Calculated properties

Within HSE, V2MoS2Se4 (P3m1) is found to have a maximum spin magnetic moment on a single atom of 1.225 Bohr magnetons.
ErSBr (Pmmn) was studied in r2SCAN+D3(BJ), where its maximum spin magnetic moment on a single atom equals 2.982 Bohr magnetons.
Within r²SCAN, CsUAgS3 (Cmcm) is found to have a maximum spin magnetic moment on a single atom of 2.064 Bohr magnetons.
Within CAM-B3LYP, CsVAs2O7 (C2) is found to have a maximum spin magnetic moment on a single atom of 1.861 Bohr magnetons.
TiHf2TaO8 (C222) was studied in HSEsol (remark: not the ground state), where its maximum spin magnetic moment on a single atom equals 0.755 Bohr magnetons.
Within r2SCAN50, MoTlOCl4 (C2) (under uniaxial strain of +3% in the [001] direction) is found to have a maximum spin magnetic moment on a single atom of 0.945 Bohr magnetons.
LaCr7O12 (Im-3) was studied in HSE, where its maximum spin magnetic moment on a single atom equals 2.952 Bohr magnetons.
C14H24CoN2O15P4 (C2/c) was studied in SCAN0 (remark: doubtful: the run may have ended in a false, metastable or unconverged electronic or spin state), where its maximum spin magnetic moment on a single atom equals 0.952 Bohr magnetons.
Within GGA-PBEsol, LiFeBr2I2 (C2) (+1.5% (001) biaxial strain, out-of-plane dimension fixed) is found to have a maximum spin magnetic moment on a single atom of 3.575 Bohr magnetons, an E(ε) − E(0) of 0.803 meV per atom and an avg. in-plane stress (+ = tension) of 0.242 GPa.
CoZrO3 (R-3) was studied in HSE12s, where its maximum spin magnetic moment on a single atom equals 2.752 Bohr magnetons.
Within r²SCAN, FeB-type MnB (magnetic configuration: parallel) is found to have a maximum spin magnetic moment on a single atom of 2.205 Bohr magnetons.
CaCoS2O8 (C2/m) (under uniaxial strain of -0.5% in the [100] direction) was studied in BEEF-vdW, where its maximum spin magnetic moment on a single atom equals 2.664 Bohr magnetons.
Gd6CoTe2 (P-62m) (under uniaxial strain of -3% in the [0001] direction) was studied in HSE (remark: doubtful), where its maximum spin magnetic moment on a single atom equals 7.200 Bohr magnetons.
Within GGA-PBEsol, LuVNO (P4/mmm) (+3% biaxial strain parallel to (001)) is found to have a maximum spin magnetic moment on a single atom of 2.042 Bohr magnetons, an E(ε) − E(0) of 26.75 meV per atom and an avg. in-plane stress (+ = tension) of 11.97 GPa.
Within mBJ, Sr2Cu2Cr2TeS5 (Pm) is found to have a maximum spin magnetic moment on a single atom of 2.803 Bohr magnetons.
Within GAM, AgNi2IO6 (R3) (-2% biaxial strain parallel to (0001)) (remark: not the ground state) is found to have a maximum spin magnetic moment on a single atom of 1.559 Bohr magnetons.